Task: estimate the HSE06 on r²SCAN geometries result for Hf_Ti-doped cubic SrTiO$_3$ (Pm-3m) at 6.25% Ti-site occupancy (1.0×10^21 cm^-3) (periodically repeated neutral dopants, lattice constants fixed at the undoped r2SCAN values, no SOC) (remark: not checked against measurements; forms that distort the whole host were lower).
Answer: shift on doping of the lowest level into which the conduction band edge splits 0.046 eV, spectral weight of the lowest level into which the conduction band edge splits 88 %, shift on doping of the second-lowest level into which the conduction band edge splits 0.298 eV and spectral weight of the second-lowest level into which the conduction band edge splits 10 %